Relaxed structures from a DFT study of Sb on Se's site in free-standing monolayer GaSe

They can include metastable forms and reference structures, such as a clean host or a free molecule. Learned potentials proposed many of the starting structures, and made any amorphous part.

A slab (Ga72SbSe71, net moment 1 μB), relaxed in HSE06:
144
Lattice="22.6561 0 0 -11.328 19.6207 0 0 0 21" pbc="T T F"
Se 3.775 2.18 8.138
Se 7.554 2.178 8.084
Se 11.329 2.177 8.073
Se 15.104 2.178 8.084
Se 18.883 2.18 8.142
Se -1.886 5.448 8.141
Se 1.887 5.449 8.138
Se 5.662 5.449 8.091
Se 9.44 5.45 8.072
Se 13.217 5.45 8.072
Se 16.995 5.449 8.091
Se -3.774 8.723 8.084
Se 0 8.71 8.111
Se 3.775 8.723 8.084
Se 7.552 8.72 8.071
Se 11.329 8.72 8.065
Se 15.106 8.72 8.072
Se -5.66 11.992 8.073
Se -1.886 11.988 8.087
Se 1.887 11.989 8.087
Se 5.661 11.993 8.072
Se 9.44 11.992 8.072
Se 13.217 11.992 8.072
Se -7.549 15.261 8.084
Se -3.777 15.263 8.088
Se 0 15.261 8.084
Se 3.778 15.263 8.087
Se 7.55 15.261 8.084
Se 11.328 15.264 8.091
Se -9.441 18.533 8.14
Se -5.672 18.536 8.112
Se -1.89 18.531 8.088
Se 1.891 18.531 8.088
Se 5.673 18.536 8.112
Se 9.442 18.533 8.14
Se 0.001 2.18 8.28
Ga 7.555 0.003 9.248
Ga 11.329 0.001 9.236
Ga 15.102 0.003 9.248
Ga 9.445 3.271 9.228
Ga 13.212 3.271 9.228
Ga 7.556 6.543 9.23
Ga 11.328 6.542 9.222
Ga 15.101 6.543 9.23
Ga -5.667 9.814 9.228
Ga -1.891 9.812 9.247
Ga 1.892 9.812 9.247
Ga 5.668 9.814 9.227
Ga 9.442 9.81 9.221
Ga 13.215 9.81 9.222
Ga -7.55 13.076 9.228
Ga -3.776 13.08 9.235
Ga 0.001 13.082 9.239
Ga 3.777 13.08 9.235
Ga 7.551 13.076 9.227
Ga 11.328 13.076 9.23
Ga -5.664 16.347 9.248
Ga 5.665 16.347 9.248
Ga -1.886 16.35 9.239
Ga 1.888 16.35 9.239
Ga 3.778 -0.001 9.288
Ga 18.879 -0.001 9.289
Ga 1.932 3.296 9.341
Ga 5.682 3.275 9.255
Ga 16.974 3.275 9.256
Ga 20.728 3.294 9.343
Ga 0.001 6.543 9.288
Ga 3.789 6.554 9.255
Ga 18.867 6.554 9.255
Ga 9.435 16.333 9.256
Ga 13.222 16.333 9.255
Ga 11.329 19.572 9.342
Ga 7.564 0.001 11.704
Ga 11.328 0.001 11.692
Ga 15.093 0.001 11.704
Ga 5.722 3.277 11.709
Ga 9.457 3.273 11.684
Ga 13.2 3.273 11.684
Ga 16.934 3.277 11.709
Ga 7.564 6.547 11.686
Ga 11.328 6.544 11.677
Ga 15.093 6.547 11.686
Ga 0.002 6.553 11.744
Ga 3.81 6.587 11.709
Ga 18.846 6.588 11.709
Ga -5.674 9.824 11.684
Ga -1.894 9.82 11.704
Ga 1.895 9.82 11.703
Ga 5.675 9.823 11.683
Ga 9.444 9.809 11.677
Ga 13.213 9.809 11.677
Ga -7.546 13.065 11.684
Ga -3.776 13.08 11.692
Ga 0 13.085 11.694
Ga 3.777 13.08 11.691
Ga 7.546 13.065 11.683
Ga 11.328 13.067 11.686
Ga -5.659 16.34 11.704
Ga -1.884 16.349 11.695
Ga 1.885 16.349 11.695
Ga 5.659 16.34 11.704
Ga 9.417 16.297 11.709
Ga 13.24 16.297 11.709
Ga -7.541 19.616 11.744
Ga 7.542 19.613 11.744
Ga 2.02 3.346 11.816
Ga 20.635 3.347 11.819
Ga 11.329 19.468 11.818
Se 11.328 2.181 12.845
Se 9.449 5.454 12.836
Se 13.208 5.454 12.836
Se 7.56 8.727 12.835
Se 11.328 8.721 12.833
Se 15.097 8.726 12.836
Se -5.664 11.991 12.844
Se -1.888 12 12.85
Se 1.889 12 12.85
Se 5.665 11.99 12.844
Se 9.439 11.981 12.835
Se 13.218 11.981 12.836
Se -3.768 15.256 12.85
Se 3.768 15.255 12.85
Sb 0 2.18 12.935
Se 3.886 2.18 12.904
Se 7.597 2.181 12.859
Se 15.059 2.181 12.86
Se 18.769 2.179 12.903
Se -1.942 5.548 12.903
Se 1.943 5.546 12.903
Se 5.688 5.464 12.853
Se 16.969 5.464 12.855
Se 0.001 8.747 12.865
Se -3.798 8.76 12.86
Se 3.799 8.76 12.859
Se -7.529 15.222 12.86
Se 7.53 15.221 12.859
Se 11.328 15.233 12.854
Se 0 15.261 12.85
Se -9.383 18.435 12.903
Se 9.384 18.435 12.904
Se -5.641 18.518 12.864
Se -1.879 18.526 12.85
Se 1.88 18.526 12.85
Se 5.641 18.517 12.865

A slab (Ga72SbSe71, net moment 1 μB), relaxed in HSE06:
144
Lattice="22.6561 0 0 -11.328 19.6207 0 0 0 21" pbc="T T F"
Se 3.774 2.181 8.144
Se 7.553 2.179 8.089
Se 11.328 2.177 8.076
Se 15.103 2.178 8.086
Se 18.882 2.18 8.14
Se -1.886 5.448 8.142
Se 1.887 5.449 8.144
Se 5.661 5.449 8.098
Se 9.439 5.45 8.076
Se 13.217 5.45 8.074
Se 16.995 5.449 8.095
Se -3.774 8.722 8.085
Se 0 8.709 8.115
Se 3.775 8.722 8.087
Se 7.551 8.719 8.074
Se 11.328 8.72 8.067
Se 15.105 8.72 8.073
Se -5.661 11.992 8.073
Se -1.886 11.988 8.088
Se 1.886 11.988 8.087
Se 5.661 11.992 8.073
Se 9.44 11.991 8.071
Se 13.216 11.991 8.071
Se -7.549 15.261 8.084
Se -3.777 15.264 8.088
Se 0 15.261 8.084
Se 3.777 15.263 8.087
Se 7.549 15.261 8.083
Se 11.328 15.264 8.091
Se -9.44 18.534 8.14
Se -5.673 18.537 8.115
Se -1.891 18.531 8.089
Se 1.89 18.531 8.088
Se 5.673 18.537 8.113
Se 9.441 18.534 8.139
Se 0.001 2.181 8.285
Ga 11.328 0.001 9.237
Ga 15.101 0.003 9.248
Ga 9.445 3.272 9.232
Ga 13.211 3.272 9.231
Ga 7.556 6.543 9.235
Ga 11.328 6.542 9.225
Ga 15.1 6.543 9.233
Ga -5.667 9.814 9.229
Ga -1.892 9.812 9.249
Ga 1.892 9.812 9.249
Ga 5.667 9.814 9.229
Ga 9.441 9.81 9.223
Ga 13.215 9.81 9.223
Ga -7.55 13.076 9.227
Ga -3.777 13.08 9.235
Ga 0 13.082 9.239
Ga 3.777 13.08 9.235
Ga 7.551 13.076 9.227
Ga 11.328 13.076 9.229
Ga -5.665 16.347 9.248
Ga 5.665 16.346 9.247
Ga -1.887 16.35 9.24
Ga 1.887 16.35 9.239
Ga 3.777 0 9.292
Ga 7.555 0.004 9.251
Ga 18.879 0 9.289
Ga 1.931 3.295 9.348
Ga 5.682 3.274 9.261
Ga 16.974 3.274 9.258
Ga 20.725 3.295 9.344
Ga 0 6.541 9.293
Ga 3.788 6.554 9.261
Ga 18.868 6.554 9.258
Ga 9.434 16.333 9.254
Ga 13.222 16.334 9.255
Ga 11.328 19.571 9.343
Ga 7.564 0.001 11.707
Ga 11.328 0.001 11.694
Ga 15.092 0.001 11.705
Ga 5.722 3.276 11.715
Ga 9.457 3.273 11.688
Ga 13.2 3.273 11.686
Ga 16.935 3.275 11.712
Ga 7.564 6.547 11.691
Ga 11.328 6.544 11.681
Ga 15.093 6.547 11.689
Ga 0.001 6.552 11.749
Ga 3.81 6.589 11.715
Ga 18.847 6.587 11.712
Ga -1.895 9.821 11.705
Ga 1.895 9.821 11.706
Ga 5.675 9.824 11.685
Ga 9.444 9.809 11.679
Ga 13.213 9.809 11.679
Ga 16.982 9.824 11.684
Ga -3.776 13.081 11.692
Ga 0 13.085 11.695
Ga 3.776 13.08 11.691
Ga 7.546 13.065 11.683
Ga 11.328 13.068 11.685
Ga 15.11 13.065 11.683
Ga -5.659 16.34 11.705
Ga -1.885 16.349 11.695
Ga 1.884 16.349 11.695
Ga 5.659 16.34 11.703
Ga 9.415 16.298 11.708
Ga 13.24 16.298 11.709
Ga -7.542 19.616 11.748
Ga 7.542 19.615 11.745
Ga 2.024 3.349 11.825
Ga 20.634 3.346 11.82
Ga 11.327 19.467 11.818
Se 11.328 2.18 12.847
Se 9.449 5.454 12.84
Se 13.208 5.454 12.839
Se 7.56 8.728 12.838
Se 11.328 8.721 12.834
Se 15.097 8.727 12.837
Se -5.664 11.991 12.844
Se 5.665 11.992 12.844
Se 9.439 11.982 12.835
Se 13.218 11.982 12.836
Se 3.768 15.256 12.849
Sb 0.001 2.18 12.933
Se 3.888 2.179 12.911
Se 7.598 2.18 12.864
Se 15.059 2.18 12.861
Se 18.768 2.178 12.907
Se -1.942 5.546 12.908
Se 1.943 5.549 12.911
Se 5.688 5.464 12.859
Se 16.969 5.463 12.855
Se 0 8.748 12.866
Se -3.799 8.76 12.861
Se 3.799 8.761 12.863
Se -1.888 12.001 12.85
Se 1.888 12.001 12.85
Se -7.53 15.222 12.859
Se 7.529 15.221 12.859
Se 11.328 15.234 12.852
Se -3.768 15.256 12.85
Se 0 15.261 12.85
Se -9.385 18.435 12.906
Se 9.382 18.434 12.905
Se -5.641 18.517 12.866
Se -1.879 18.526 12.852
Se 1.88 18.526 12.851
Se 5.641 18.517 12.864

A slab (Ga72SbSe71, charge -1), relaxed in r2SCAN+rVV10:
144
Lattice="22.5035 0 0 -11.2517 19.4886 0 0 0 21" pbc="T T F"
Se 11.252 2.164 7.85
Se 9.373 5.412 7.849
Se 13.131 5.412 7.849
Se 7.498 8.659 7.848
Se 11.252 8.662 7.84
Se 15.006 8.659 7.848
Se -5.624 11.911 7.848
Se 5.625 11.911 7.848
Se 9.377 11.914 7.848
Se 13.127 11.914 7.848
Se 3.726 2.171 7.924
Se 7.495 2.164 7.862
Se 15.009 2.163 7.859
Se 18.78 2.172 7.926
Se -1.867 5.388 7.927
Se 1.867 5.389 7.93
Se 5.616 5.408 7.867
Se 16.887 5.408 7.866
Se 0.001 8.646 7.883
Se -3.745 8.657 7.86
Se 3.746 8.657 7.86
Se -1.874 11.905 7.859
Se 1.874 11.905 7.859
Se -7.502 15.165 7.86
Se -3.753 15.161 7.859
Se 0 15.158 7.856
Se 3.754 15.161 7.858
Se 7.503 15.165 7.86
Se 11.252 15.169 7.867
Se -9.394 18.426 7.93
Se -5.64 18.414 7.885
Se -1.88 18.407 7.86
Se 1.88 18.407 7.859
Se 5.64 18.415 7.884
Se 9.395 18.426 7.927
Se 0.001 2.166 8.011
Ga 7.495 0.002 9.028
Ga 11.252 0 9.013
Ga 15.008 0.002 9.027
Ga 5.618 3.243 9.041
Ga 9.373 3.245 9.01
Ga 13.131 3.244 9.009
Ga 16.885 3.244 9.039
Ga -3.743 6.492 9.04
Ga 3.745 6.494 9.042
Ga 7.493 6.491 9.012
Ga 11.252 6.494 9
Ga 15.011 6.492 9.011
Ga -5.62 9.743 9.008
Ga -1.873 9.738 9.027
Ga 1.874 9.738 9.027
Ga 5.621 9.744 9.008
Ga 9.375 9.745 9
Ga 13.129 9.745 9
Ga -7.499 12.998 9.008
Ga -3.75 12.992 9.012
Ga 0 12.991 9.014
Ga 3.751 12.993 9.011
Ga 7.5 12.997 9.008
Ga 11.252 13.002 9.012
Ga -9.375 16.248 9.041
Ga -5.63 16.245 9.027
Ga -1.876 16.241 9.015
Ga 1.877 16.241 9.014
Ga 5.631 16.245 9.026
Ga 9.377 16.248 9.04
Ga 3.74 0.007 9.08
Ga 18.764 0.008 9.079
Ga -0.001 6.485 9.079
Ga -0.001 -0.001 9.194
Ga -1.876 3.25 9.194
Ga 1.881 3.25 9.191
Ga 11.252 0 11.444
Ga 9.382 3.246 11.44
Ga 13.122 3.246 11.439
Ga 7.497 6.493 11.443
Ga 11.252 6.497 11.431
Ga 15.008 6.494 11.443
Ga 9.377 9.744 11.43
Ga 13.127 9.744 11.431
Ga -5.626 9.751 11.438
Ga 5.626 9.75 11.439
Ga -7.496 12.989 11.439
Ga -3.75 12.993 11.443
Ga 0 12.994 11.445
Ga 3.75 12.993 11.443
Ga 7.497 12.989 11.438
Ga 11.252 12.998 11.443
Ga -1.874 16.24 11.446
Ga 1.875 16.24 11.446
Ga 3.748 0.004 11.513
Ga 7.505 0.002 11.46
Ga 14.999 0.002 11.459
Ga 18.758 0 11.511
Ga 5.642 3.242 11.47
Ga 16.861 3.242 11.467
Ga -3.753 6.513 11.468
Ga 0 6.493 11.512
Ga 3.752 6.513 11.47
Ga -1.877 9.746 11.459
Ga 1.878 9.746 11.459
Ga -9.362 16.229 11.469
Ga -5.625 16.237 11.459
Ga 5.626 16.237 11.458
Ga 9.363 16.23 11.468
Ga 0 0.065 11.64
Ga -1.818 3.216 11.641
Ga 1.82 3.212 11.637
Se 7.535 2.166 12.618
Se 11.252 2.165 12.601
Se 14.969 2.166 12.617
Se 5.64 5.421 12.619
Se 9.383 5.416 12.594
Se 13.122 5.416 12.593
Se 16.865 5.421 12.617
Se -3.767 8.69 12.616
Se 0 8.691 12.629
Se 3.768 8.691 12.617
Se 7.506 8.666 12.593
Se 11.252 8.662 12.59
Se 14.998 8.666 12.593
Se -5.625 11.91 12.6
Se -1.876 11.919 12.606
Se 1.876 11.92 12.606
Se 5.626 11.91 12.6
Se 9.376 11.903 12.593
Se 13.128 11.904 12.593
Se -7.484 15.128 12.618
Se 7.485 15.128 12.617
Se 11.252 15.142 12.618
Se -3.742 15.152 12.607
Se 0.001 15.158 12.604
Se 3.743 15.153 12.606
Se -5.6 18.391 12.628
Se -1.866 18.402 12.607
Se 1.867 18.402 12.607
Se 5.601 18.391 12.626
Se 3.83 2.164 12.668
Se 18.674 2.164 12.662
Se -1.914 5.483 12.664
Se 1.913 5.482 12.663
Se -9.335 18.338 12.663
Se 9.335 18.337 12.665
Sb 0.001 2.166 13.16

A slab (Ga72SbSe71, charge -1), relaxed in HSE06:
144
Lattice="22.6561 0 0 -11.328 19.6207 0 0 0 21" pbc="T T F"
Se 11.329 2.177 7.844
Se 9.438 5.449 7.844
Se 13.219 5.449 7.845
Se 7.549 8.719 7.845
Se 11.328 8.721 7.84
Se 15.107 8.719 7.846
Se -5.661 11.992 7.845
Se 5.662 11.992 7.845
Se 9.44 11.994 7.846
Se 13.216 11.994 7.845
Se 3.753 2.185 7.913
Se 7.548 2.178 7.853
Se 15.11 2.178 7.855
Se 18.904 2.185 7.916
Se -1.88 5.427 7.916
Se 1.88 5.428 7.916
Se 5.656 5.446 7.858
Se 17.001 5.445 7.86
Se -3.771 8.717 7.855
Se 0 8.707 7.877
Se 3.772 8.718 7.855
Se -1.886 11.987 7.856
Se 1.887 11.988 7.857
Se -7.552 15.266 7.854
Se -3.777 15.263 7.855
Se 0.001 15.261 7.854
Se 3.778 15.264 7.857
Se 7.552 15.266 7.856
Se 11.328 15.271 7.86
Se -9.457 18.549 7.916
Se -5.676 18.537 7.875
Se -1.891 18.531 7.855
Se 1.892 18.531 7.856
Se 5.676 18.538 7.878
Se 9.456 18.549 7.915
Se 0 2.181 7.993
Ga 7.547 0.002 9.013
Ga 11.328 0 9.002
Ga 15.109 0.002 9.016
Ga 5.658 3.265 9.023
Ga 9.438 3.267 8.996
Ga 13.219 3.267 8.998
Ga 16.999 3.265 9.025
Ga -3.768 6.537 9.026
Ga 3.769 6.537 9.024
Ga 7.544 6.535 8.999
Ga 11.328 6.539 8.993
Ga 15.113 6.536 9.001
Ga -5.659 9.81 8.998
Ga -1.887 9.805 9.015
Ga 1.887 9.805 9.015
Ga 5.66 9.81 8.998
Ga 9.439 9.811 8.993
Ga 13.218 9.811 8.993
Ga -7.55 13.085 8.997
Ga -3.776 13.081 9.003
Ga 0 13.08 9.007
Ga 3.776 13.081 9.004
Ga 7.551 13.085 8.998
Ga 11.328 13.09 9.001
Ga -9.439 16.359 9.024
Ga -5.668 16.354 9.013
Ga -1.889 16.351 9.006
Ga 1.889 16.351 9.007
Ga 5.669 16.355 9.016
Ga 9.44 16.359 9.025
Ga 3.766 0.006 9.059
Ga 18.891 0.006 9.062
Ga 0 6.529 9.061
Ga -0.001 -0.001 9.171
Ga -1.889 3.271 9.172
Ga 1.891 3.271 9.17
Ga 11.328 6.54 11.448
Ga 9.44 9.811 11.448
Ga 13.216 9.811 11.448
Ga 3.774 0.002 11.516
Ga 7.555 0 11.469
Ga 11.328 -0.001 11.458
Ga 15.101 0.001 11.472
Ga 18.883 0.001 11.519
Ga 5.679 3.262 11.476
Ga 9.446 3.267 11.452
Ga 13.211 3.267 11.453
Ga 16.977 3.262 11.478
Ga 0 6.538 11.518
Ga 7.548 6.538 11.455
Ga 15.109 6.538 11.457
Ga -3.777 6.557 11.478
Ga 3.776 6.556 11.477
Ga -5.664 9.817 11.453
Ga -1.889 9.813 11.472
Ga 1.89 9.813 11.472
Ga 5.664 9.817 11.453
Ga -7.546 13.077 11.453
Ga -3.775 13.081 11.459
Ga 0 13.082 11.463
Ga 3.776 13.081 11.46
Ga 7.546 13.077 11.454
Ga 11.328 13.086 11.456
Ga -9.425 16.341 11.477
Ga -5.662 16.348 11.47
Ga -1.886 16.35 11.461
Ga 1.887 16.35 11.463
Ga 5.663 16.348 11.473
Ga 9.426 16.342 11.478
Ga 0 0.066 11.642
Ga -1.831 3.238 11.643
Ga 1.831 3.236 11.64
Se 7.584 2.18 12.62
Se 11.328 2.18 12.608
Se 15.072 2.18 12.622
Se 5.676 5.457 12.618
Se 9.445 5.452 12.6
Se 13.211 5.452 12.601
Se 16.98 5.457 12.62
Se -3.792 8.748 12.622
Se 0 8.749 12.633
Se 3.792 8.748 12.621
Se 7.556 8.723 12.601
Se 11.328 8.72 12.6
Se 15.101 8.724 12.602
Se -5.664 11.991 12.609
Se -1.889 12 12.615
Se 1.889 11.999 12.615
Se 5.664 11.99 12.61
Se 9.439 11.986 12.602
Se 13.218 11.986 12.601
Se -7.535 15.233 12.621
Se 7.537 15.233 12.622
Se 11.329 15.247 12.619
Se -3.768 15.256 12.614
Se 0 15.261 12.615
Se 3.769 15.256 12.616
Se -5.639 18.517 12.63
Se -1.88 18.527 12.614
Se 1.88 18.527 12.615
Se 5.639 18.517 12.633
Se 3.855 2.178 12.663
Se 18.802 2.177 12.664
Se -1.925 5.52 12.664
Se 1.924 5.518 12.662
Se -9.398 18.465 12.661
Se 9.399 18.464 12.664
Sb 0 2.18 13.16

A slab (Ga72SbSe71, charge -2, net moment 1 μB), relaxed in r2SCAN+rVV10:
144
Lattice="22.5035 0 0 -11.2517 19.4886 0 0 0 21" pbc="T T F"
Se 11.253 8.661 7.849
Se 3.725 2.171 7.935
Se 7.495 2.163 7.871
Se 11.253 2.164 7.856
Se 15.011 2.164 7.871
Se 18.781 2.171 7.936
Se -1.867 5.386 7.936
Se 1.868 5.386 7.934
Se 5.616 5.406 7.874
Se 9.375 5.41 7.855
Se 13.132 5.411 7.858
Se 16.89 5.406 7.876
Se 0 8.644 7.895
Se -3.745 8.655 7.871
Se 3.746 8.655 7.868
Se 7.499 8.66 7.854
Se 15.007 8.659 7.858
Se -5.624 11.909 7.856
Se -1.872 11.904 7.87
Se 1.874 11.904 7.869
Se 5.626 11.91 7.853
Se 9.377 11.913 7.854
Se 13.129 11.913 7.855
Se -7.502 15.164 7.871
Se -3.753 15.161 7.872
Se 0.001 15.157 7.868
Se 3.755 15.162 7.869
Se 7.504 15.165 7.868
Se 11.253 15.17 7.874
Se -9.394 18.426 7.935
Se -5.639 18.413 7.893
Se -1.879 18.406 7.872
Se 1.882 18.406 7.87
Se 5.642 18.414 7.895
Se 9.397 18.426 7.934
Se 0 2.165 8.022
Ga 7.495 0.001 9.036
Ga 11.253 0.001 9.024
Ga 15.009 0.002 9.036
Ga 5.619 3.244 9.048
Ga 9.376 3.245 9.014
Ga 13.13 3.245 9.017
Ga 16.886 3.244 9.048
Ga -3.743 6.491 9.048
Ga 3.745 6.491 9.046
Ga 7.495 6.491 9.019
Ga 11.252 6.493 9.008
Ga 15.012 6.491 9.023
Ga -5.622 9.744 9.017
Ga -1.874 9.737 9.036
Ga 1.875 9.737 9.036
Ga 5.624 9.744 9.012
Ga 9.376 9.745 9.007
Ga 13.13 9.745 9.008
Ga -7.499 12.994 9.014
Ga -3.751 12.99 9.024
Ga 0.001 12.99 9.025
Ga 3.753 12.991 9.022
Ga 7.501 12.995 9.012
Ga 11.253 13.001 9.019
Ga -9.376 16.248 9.048
Ga -5.629 16.246 9.036
Ga -1.876 16.241 9.028
Ga 1.878 16.241 9.025
Ga 5.632 16.244 9.036
Ga 9.378 16.248 9.046
Ga 3.741 0.006 9.09
Ga 18.766 0.006 9.09
Ga 0.001 6.482 9.09
Ga 1.881 3.251 9.197
Ga 20.624 3.25 9.199
Ga 11.252 19.482 9.198
Ga 9.387 3.247 11.447
Ga 13.119 3.247 11.45
Ga 11.252 6.493 11.441
Ga 9.375 9.745 11.441
Ga 13.13 9.745 11.441
Ga -5.629 9.752 11.45
Ga 5.631 9.751 11.445
Ga -7.495 12.984 11.447
Ga 7.497 12.985 11.445
Ga 3.747 0.002 11.527
Ga 11.252 0.001 11.46
Ga 15.002 -0.001 11.471
Ga 18.76 0.003 11.526
Ga 5.64 3.243 11.477
Ga 16.865 3.243 11.478
Ga -3.752 6.51 11.478
Ga 0 6.489 11.526
Ga 3.754 6.51 11.476
Ga 7.496 6.493 11.454
Ga 15.007 6.494 11.458
Ga -1.874 9.746 11.471
Ga 1.877 9.746 11.47
Ga -3.751 12.992 11.46
Ga 0.001 12.991 11.459
Ga 3.751 12.992 11.457
Ga 11.252 12.998 11.455
Ga -9.364 16.231 11.478
Ga -5.622 16.239 11.471
Ga -1.875 16.24 11.461
Ga 1.877 16.24 11.459
Ga 5.625 16.239 11.47
Ga 9.366 16.231 11.476
Ga -3.747 19.486 11.471
Ga 0.001 0.057 11.644
Ga -1.824 3.219 11.645
Ga 1.826 3.219 11.643
Se 7.536 2.167 12.622
Se 11.252 2.169 12.615
Se 14.97 2.167 12.623
Se 5.637 5.419 12.627
Se 9.383 5.415 12.604
Se 13.121 5.415 12.607
Se 16.867 5.419 12.629
Se -3.768 8.689 12.623
Se 0.002 8.688 12.64
Se 3.77 8.689 12.621
Se 7.506 8.666 12.603
Se 11.252 8.661 12.595
Se 14.998 8.667 12.607
Se -5.628 11.908 12.615
Se -1.874 11.917 12.62
Se 1.876 11.916 12.62
Se 5.63 11.908 12.61
Se 9.375 11.903 12.603
Se 13.129 11.904 12.604
Se -7.485 15.127 12.621
Se 7.488 15.127 12.621
Se 11.252 15.145 12.627
Se -3.743 15.154 12.622
Se 0.002 15.157 12.616
Se 3.746 15.154 12.62
Se -5.601 18.392 12.642
Se -1.868 18.401 12.622
Se 1.87 18.401 12.62
Se 5.604 18.392 12.64
Se 3.831 2.168 12.676
Se 18.675 2.167 12.677
Se -1.916 5.48 12.677
Se 1.918 5.481 12.675
Se -9.338 18.336 12.676
Se 9.34 18.335 12.675
Sb 0.001 2.165 13.151

A slab (Ga72SbSe71, charge -2, net moment 1 μB), relaxed in r2SCAN+rVV10:
144
Lattice="22.5035 0 0 -11.2517 19.4886 0 0 0 21" pbc="T T F"
Se 3.728 2.174 7.936
Se 7.498 2.167 7.871
Se 11.255 2.167 7.857
Se 15.014 2.167 7.869
Se 18.785 2.174 7.932
Se -1.862 5.39 7.935
Se 1.871 5.39 7.934
Se 5.618 5.41 7.88
Se 9.377 5.414 7.86
Se 13.134 5.414 7.857
Se 16.893 5.41 7.876
Se 0.005 8.646 7.898
Se -3.74 8.659 7.869
Se 3.751 8.657 7.872
Se 7.502 8.662 7.858
Se 11.257 8.664 7.851
Se 15.011 8.663 7.858
Se -5.621 11.912 7.857
Se -1.869 11.907 7.872
Se 1.877 11.906 7.869
Se 5.628 11.912 7.856
Se 9.381 11.915 7.856
Se 13.133 11.916 7.857
Se -7.498 15.168 7.87
Se -3.75 15.164 7.872
Se 0.004 15.16 7.867
Se 3.757 15.164 7.87
Se 7.508 15.167 7.867
Se 11.257 15.173 7.874
Se -9.39 18.429 7.933
Se -5.637 18.418 7.898
Se -1.878 18.41 7.871
Se 1.883 18.41 7.871
Se 5.644 18.417 7.893
Se 9.399 18.43 7.932
Se 0.006 2.169 8.025
Ga 7.499 0.006 9.038
Ga 11.254 0.004 9.025
Ga 15.013 0.005 9.035
Ga 5.623 3.246 9.049
Ga 9.378 3.248 9.018
Ga 13.134 3.248 9.015
Ga 16.89 3.246 9.046
Ga -3.739 6.495 9.048
Ga 7.497 6.495 9.025
Ga 11.256 6.497 9.011
Ga 15.014 6.494 9.022
Ga -5.617 9.746 9.016
Ga -1.87 9.74 9.038
Ga 1.879 9.741 9.037
Ga 5.628 9.746 9.017
Ga 9.38 9.748 9.01
Ga 13.133 9.748 9.011
Ga -7.495 12.999 9.016
Ga -3.748 12.994 9.025
Ga 0.005 12.993 9.025
Ga 3.755 12.994 9.024
Ga 7.504 12.998 9.013
Ga 11.256 13.004 9.02
Ga -5.627 16.247 9.039
Ga -1.873 16.244 9.025
Ga 1.88 16.244 9.026
Ga 5.636 16.247 9.034
Ga -9.372 16.252 9.046
Ga 9.381 16.252 9.044
Ga 3.741 0.01 9.092
Ga 18.768 0.009 9.088
Ga 0.005 6.483 9.092
Ga 3.746 6.494 9.05
Ga -1.876 3.253 9.198
Ga 1.885 3.255 9.2
Ga -11.247 19.485 9.198
Ga 13.123 3.25 11.448
Ga 11.256 6.496 11.445
Ga 9.379 9.748 11.443
Ga 13.134 9.748 11.444
Ga -5.624 9.754 11.449
Ga -7.492 12.988 11.449
Ga 7.501 12.988 11.446
Ga 3.747 0.007 11.529
Ga 7.507 0.002 11.472
Ga 11.256 0.003 11.46
Ga 15.004 0.002 11.469
Ga 18.763 0.006 11.525
Ga 5.644 3.245 11.479
Ga 16.869 3.245 11.476
Ga 9.389 3.25 11.451
Ga -3.749 6.514 11.478
Ga 0.006 6.49 11.529
Ga 3.755 6.513 11.48
Ga 7.501 6.497 11.46
Ga 15.013 6.495 11.457
Ga -1.871 9.749 11.472
Ga 1.881 9.75 11.471
Ga 5.635 9.755 11.45
Ga -3.745 12.995 11.461
Ga 0.005 12.994 11.459
Ga 3.756 12.995 11.459
Ga 11.257 13.001 11.455
Ga -9.361 16.234 11.476
Ga -5.62 16.242 11.473
Ga -1.872 16.243 11.459
Ga 1.88 16.244 11.46
Ga 5.628 16.242 11.468
Ga 9.369 16.234 11.474
Ga 0.003 0.058 11.643
Ga -1.822 3.223 11.643
Ga 1.831 3.223 11.644
Se 7.538 2.17 12.626
Se 11.257 2.171 12.615
Se 14.974 2.17 12.622
Se 5.64 5.422 12.629
Se 9.387 5.417 12.609
Se 13.126 5.417 12.606
Se 16.872 5.421 12.628
Se -3.764 8.691 12.625
Se 0.005 8.69 12.64
Se 3.774 8.692 12.624
Se 7.511 8.67 12.609
Se 11.256 8.664 12.599
Se 15.003 8.668 12.606
Se -5.624 11.911 12.614
Se -1.87 11.919 12.622
Se 1.88 11.921 12.621
Se 5.634 11.912 12.614
Se 9.38 11.907 12.604
Se 13.132 11.907 12.606
Se -7.483 15.131 12.624
Se 7.491 15.132 12.62
Se 11.255 15.149 12.626
Se -3.74 15.157 12.622
Se 0.004 15.16 12.615
Se 3.749 15.157 12.619
Se -5.6 18.396 12.641
Se -1.865 18.404 12.621
Se 1.873 18.405 12.621
Se 5.607 18.395 12.638
Se 3.833 2.171 12.678
Se 18.679 2.169 12.676
Se -1.912 5.483 12.676
Se 1.921 5.482 12.682
Se -9.336 18.339 12.677
Se 9.343 18.339 12.675
Sb 0.004 2.167 13.149
